With MACE-MPA-0 (machine-learned potential), we obtain for Sr2Ga2Al (Immm) (remark: doubtful: it relaxed to a cell whose proportions differ from the given one's by over 8%) a lowest optical phonon at the zone centre (negative if imaginary) of 76.29 cm⁻¹. With SevenNet-0 (machine-learned potential), we obtain for Pb2SnSe2Te (P-3m1) ((10-10)-plane biaxial strain: +4.5%) a lowest optical phonon at the zone centre (negative if imaginary) of -60.68 cm⁻¹.